DFT results

Crystal  Space group  Method  Formation energy [eV per atom]
PbLa7GaAl7O24  P1  r2SCANh  -3.36
Sr4SbTe2Br  I4/mmm  r2SCAN+rVV10  -1.88
YIn3Se6  R3  r2SCAN meta-GGA  -1.00
WMo  Cmme  DFT (PBEsol)  0.00